## Li<sub>2</sub>VO<sub>9</sub>S<sub>2</sub> (space group I4cm, #108)
r2SCAN+U results
shear modulus of elasticity: 26.9 GPa
Young's modulus: 67.7 GPa
Poisson's coefficient ν: 0.26
mass density: 2.68 g/cc
bulk modulus B: 38.1 GPa
universal anisotropy: 3.0

## Cu<sub>2</sub>ZrSc<sub>3</sub> (space group P4mm, #99)
DFT (r2SCAN) results
Sc–Cu nearest-neighbor distance: 2.79 Å
Zr–Cu nearest-neighbor distance: 2.87 Å

## Al<sub>2</sub>Tl<sub>2</sub>Sb<sub>2</sub>O<sub>7</sub> (space group P-3m1, #164)
DFT (r2SCAN) results
bulk elastic modulus: 51 GPa

## C<sub>4</sub>HCl<sub>2</sub>NO<sub>2</sub> (space group P2<sub>1</sub>/c, #14)
r2SCAN+rVV10 shifted to the HSE06 gap results
static index of refraction (electronic only): 1.82
high-frequency dielectric constant ε<sub>∞</sub>: 3.32
589 nm refractive index: 1.89
birefringence Δn at long wavelengths: 0.462
birefringence (λ = 589 nm): 0.541
Abbe number: 13

## PuCa<sub>3</sub>S<sub>4</sub> (space group P4/mmm, #123)
DFT (r2SCAN) results
mean Bader atomic volume of calcium: 13.3 Å3
mean Bader atomic volume of plutonium: 21.8 Å3
mean Bader atomic volume of sulfur: 30.8 Å3

## In<sub>5</sub>CuPtBa (space group Imm2, #44)
DFT (r2SCAN) results
reflectance at 450 nm: 61 %
reflectance at 550 nm: 67 %
reflectance at 633 nm: 67 %
reflectance at 650 nm: 67 %

## Cs1 O6 Os1 W1 (space group Imma, No. 74)
DFT (r2SCAN) results
mean Bader atomic volume of cesium: 35.4 Å3
mean Bader atomic volume of osmium: 10.6 Å3
mean Bader atomic volume of tungsten: 8.6 Å3
mean Bader atomic volume of oxygen: 13.5 Å3

## 1T-TaSe2 (space group P-3m1)
r2SCAN+rVV10 results
orbital-resolved DOS at E<sub>F</sub> for Ta 5d (eV⁻¹ per Ta atom): 1.14
orbital-resolved DOS at E<sub>F</sub> for Se 4p (eV⁻¹ per Se atom): 0.19